DFT results

O vacancy decorated with H and F near the interface of amorphous Al2O3 on amorphous InGaZnO4, 0.4 Å into the amorphous Al2O3 from interface 2
functional: HSE06 hybrid DFT
remark: one site in one model; includes a wider rearrangement of the stack; not checked against measurements
binding energy (positive if bound) relative to a free H atom and a free F atom (charge +1 before and after): 8.49 eV
binding energy (positive if bound) relative to a free H atom and a free F atom (charge 0 before and after): 8.61 eV

amorphous In-Ga oxide (In:Ga = 3:1), O atom (neighbours Ga at 1.91 Å (which has 5 O), Ga at 1.93 Å (5 O), In at 2.13 Å (5 O); 3.03 Å from the defect) at an O vacancy (charge 0; the missing O was bonded to 1 In and 2 Ga; nearest metals Ga at 2.0 Å, In at 2.0 Å, Ga at 2.7 Å, Ga at 3.2 Å and In at 3.5 Å)
functional: r2SCAN ΔSCF
remark: not checked against measurements; a learned potential made the glass
O 1s core-level binding energy shift relative to the O average in the defect-free film: 0.05 eV

amorphous In-Ga-Zn oxide (In:Ga:Zn = 1:3:6), O atom (bonded to 1 In and 3 Zn; 3.40 Å from the defect) at an O vacancy holding one H (charge +1; as H on metal; the missing O was bonded to 1 In, 1 Ga and 2 Zn; nearest metals Ga at 1.9 Å, Zn at 2.0 Å, Zn at 2.4 Å, In at 2.8 Å and Zn at 3.6 Å)
functional: r2SCAN meta-GGA
remark: such values missed their lab check; a learned potential made the glass
¹⁷O quadrupolar coupling constant C_Q: 3.71 MHz
quadrupolar asymmetry: 0.77

2H-WS2 (P63/mmc) with Nb on 2% of the W sites (3.7×10²⁰ cm⁻³), bulk layered crystal, periodic array of neutral dopants, at the undoped r2SCAN+rVV10 lattice, no spin-orbit coupling
functional: r2SCAN on r2SCAN+rVV10 geometries
remark: the same calculation in HSE06 missed its lab check
optical hole mass with EF shifted rigidly in the undoped host bands to give the same hole count: 0.712 mₑ
unscreened plasma frequency ħω_p (rigid-band model of the undoped host, same hole density): 0.844 eV

rutile GeO2, defect pair of interstitial hydrogen and a nitrogen dopant on an oxygen site, charge +1, spin 1/2, about Cs symmetry
functional: DD-PBE0 on HSE06 geometries
net spin magnetization summed over all Ge sites: -0.02 electrons
net spin magnetization summed over all H sites: 0.00 electrons
net spin magnetization summed over all N sites: 0.90 electrons
net spin magnetization summed over all O sites: 0.13 electrons

monoclinic HfO2, copper dopant on a hafnium site, charge -1, spin 1, about C1 symmetry, nucleus: Cu with 6 O at 1.92 to 2.31 Å, part of the defect and with the most spin
functional: HSE06 hybrid DFT
remark: not checked against measurements; the ground state is unsure
e²Qq/h for ⁶³Cu: -12.3 MHz
η_EFG: 0.48

FeSi-type RuSi (space group #198), tellurium dopant on a silicon site
functional: DD-RSH-CAM
remark: an unsure finite-size correction; spin-orbit coupling matters here, and is left out; a less sure level; a level near a band edge may be too shallow; a charge may not be stable; this method missed its lab check
transition level ε(2+/+) measured from the VBM: 0.18 eV
transition level ε(2+/+) measured down from the CBM: 0.29 eV
transition level ε(+/0) measured from the VBM: 0.33 eV
transition level ε(+/0) measured down from the CBM: 0.14 eV

elementary step HI* + Br* ⟶ HBr* + I* on Br-precovered Mo(110) at 6.2 Br per nm², 1.12 nm² cell
functional: harmonic transition-state theory on RPBE//rev-vdW-DF2
remark: the layer rearranges into a higher form than its reference, and a lower one may exist; the path may rise further; only an estimate, as no saddle converged
log10 of the forward rate constant in site⁻¹ s⁻¹ at 200 °C and unit coverages: 1.8
log10 of the forward rate constant in site⁻¹ s⁻¹ at 300 °C and unit coverages: 3.6
log10 of the forward rate constant in site⁻¹ s⁻¹ at 400 °C and unit coverages: 4.9
log10 of the reverse reaction rate per site in s⁻¹ at unit coverages and 300 °C: 3.2

pristine C54-TiSi2(001), reaction AcOH → C2H3O2* + H* (by C-H scission; AcOH = acetic acid), 1.57 nm² cell, gas at 10 Pa
functional: transition-state theory on rev-vdW-DF2//r2SCAN+rVV10
remark: this method missed its lab check on sticking probabilities; includes a rearrangement of the surface; the slab has a lower form; with estimated vibrations
common logarithm of the forward reaction rate coefficient (per second, from the adsorbed state) at 250 °C: -1.3

the gas-phase dissociation GeH2Me → GeH2 + CH3
functional: CCSD(T)//ωB97X-D3(BJ)
remark: not checked against measurements
0 K bond dissociation energy: 2.14 eV

gaseous SnMeF2⁻, singlet, anion of: difluoro(methyl)tin
functional: ωB97X-D3(BJ)
ZPVE: 1.030 eV
lowest normal-mode frequency (harmonic): 84 cm^-1
largest harmonic wavenumber: 3127 cm^-1

tetragonal Y2CoGa8 (space group #123), r2SCAN structure
functional: HSE06 + Boltzmann transport with a constant mean free path
remark: the same calculation in r2SCAN missed its lab check; so anisotropic that a polycrystal's value can lie far from the mean
ordinary Hall effect (OHE) coefficient in a weak a-axis magnetic field at 295 K (negative for electrons): -3.27 ×10⁻¹⁰ m³/C
ordinary part of the weak-field Hall coefficient at 295 K for H//c (RH < 0 if electron-like): -2.96 ×10⁻¹⁰ m³/C
direction-averaged ordinary low-field Hall coefficient RH at 295 K (negative for electrons): -3.17 ×10⁻¹⁰ m³/C

an adlayer of SiH on Pt(111), 1.29 nm² cell
functional: rev-vdW-DF2
remark: the surface itself rearranges
Φ(θ = 7.0 nm⁻²): 4.60 eV
mean atoms-in-molecules (Bader) net charge per adsorbate at 7.0 per square nanometre: 1.27 e

cubic ZrC (space group #225), H trapped at a vacancy of C, H next to 6 Zr
functional: PBEsol on rescaled r2SCAN geometries
remark: not checked against measurements
interstitial H–vacancy binding energy without zero-point correction (positive = attractive): 1.63 eV
energy released when the vacancy captures an interstitial H atom (positive if exothermic, with r²SCAN zero-point correction): 1.80 eV

amorphous In-Ga-Zn oxide (In:Ga:Zn = 5:1:6), O atom (bonded to 2 In, 1 Ga and 1 Zn at 1.87 to 2.26 Å), defect-free, quenched sample 2
functional: LAK on r2SCAN geometries
remark: such values missed their lab check; a learned potential made the glass
¹⁷O quadrupolar coupling constant C_Q: -1.90 MHz

the gas-phase dissociative ionization e⁻ + Pt(acac)2 → Pt(acac) + acac⁺ (rearranged) + 2 e⁻, acac: acetylacetonato
functional: PBE0-D3(BJ)//ωB97X-D3(BJ)
remark: not checked against measurements
thermodynamic threshold energy at 0 K: 13.20 eV